Simulation summary

crystal & symmetry & case & functional & remark & result \\
\hline
Ba$_{2}$La$_{2}$NiTe$_{2}$O$_{12}$ & R-3, no. 148 & (10-17) surface, top layer a half-occupied layer of O, then O & r2SCAN+U & - & on-site magnetic moment μ of the outermost Ni atoms 1.64 μ_B \\
NbCoRuZn & F-43m, no. 216 & (110) surface, top layer NbCoRuZn, then NbCoRuZn & DFT (r2SCAN) & - & on-site magnetic moment μ of the outermost Co atoms 1.58 μ_B \\
Sr$_{2}$NiTeO$_{6}$ & Fm-3m, no. 225 & (100) surface, top layer a half-occupied layer of Sr$_{2}$O$_{2}$, then NiTeO$_{4}$, Sr$_{2}$O$_{2}$ and NiTeO$_{4}$ & r2SCAN+U & - & on-site magnetic moment μ of the outermost Ni atoms 1.64 μ_B \\
VRh$_{2}$Zn & Pmmm, no. 47 & (011) surface, top layer 2 Rh, then VZn & DFT (r2SCAN) & - & on-site magnetic moment μ of the outermost V atoms 1.51 μ_B \\
Ca$_{4}$Ru$_{2}$O$_{9}$ & P2$_{1}$/c, no. 14 & (001) surface, top layer O, then O and O & DFT (r2SCAN) & - & on-site magnetic moment μ of the outermost Ru atoms 0.88 μ_B \\
Eu$_{5}$Pb$_{3}$ & I4/mcm, no. 140 & (100) surface, top layer Eu, then Pb & DFT (r2SCAN) & - & on-site magnetic moment μ of the outermost Eu atoms 6.98 μ_B \\
ZnFeAlO4 & Imma & (001) surface, ending in half a plane of Al2O4 over Zn & r2SCAN+U & - & on-site magnetic moment μ of the outermost Fe atoms 3.90 μ_B \\
CaSnIrO6 & P-31c & (0001) surface, ending in half a plane of Ca over 3 O & DFT (r2SCAN) & - & on-site magnetic moment μ of the outermost Ir atoms 1.04 μ_B \\
VWO$_{4}$ & I4$_{1}$md, no. 109 & (110) surface, top layer 2 O, then VW & r2SCAN+U & - & on-site magnetic moment μ of the outermost V atoms 1.49 μ_B; on-site magnetic moment μ of the outermost W atoms 0.35 μ_B \\
Nb$_{2}$Co$_{7}$ & Fmmm, no. 69 & (001) surface, top layer 2 Co, then Nb & DFT (r2SCAN) & - & on-site magnetic moment μ of the outermost Co atoms 1.81 μ_B \\
Na$_{4}$CoO$_{4}$ & P-1, no. 2 & (101) surface, top layer Na, then NaO & r2SCAN+U & - & on-site magnetic moment μ of the outermost O atoms 0.39 μ_B; on-site magnetic moment μ of the outermost Co atoms 2.99 μ_B \\
C$_{5}$H$_{10}$CuO$_{6}$ & P2$_{1}$, no. 4 & (100) surface, top layer H (out of CuH$_{2}$), then O (out of CO), H (out of HO), O (out of HO), HO, C (out of CO), O, H, CuH (out of CuH$_{2}$) and H & r2SCAN+rVV10 & - & on-site magnetic moment μ of the outermost Cu atoms 0.67 μ_B \\
UMn2 & Fd-3m & (100) surface, ending in half a plane of U over 2 Mn & DFT (r2SCAN) & - & on-site magnetic moment μ of the outermost U atoms 2.72 μ_B; on-site magnetic moment μ of the outermost Mn atoms 3.54 μ_B \\
V$_{3}$S$_{4}$ & P6$_{3}$/m, no. 176 & (0001) surface, top layer V$_{3}$S$_{4}$, then V$_{3}$S$_{4}$ & DFT (r2SCAN) & - & on-site magnetic moment μ of the outermost V atoms 1.48 μ_B \\
K$_{2}$NaNiF$_{6}$ & I4/mmm, no. 139 & (100) surface, top layer 2 F, then K$_{2}$NaNiF$_{2}$ & r2SCAN+U & - & on-site magnetic moment μ of the outermost Ni atoms 0.91 μ_B \\
ErMn$_{4}$Al$_{8}$ & I4/mmm, no. 139 & (110) surface, top layer a half-occupied layer of Mn, then 2 Al & DFT (r2SCAN) & 4f moments left out & on-site magnetic moment μ of the outermost Mn atoms 3.85 μ_B \\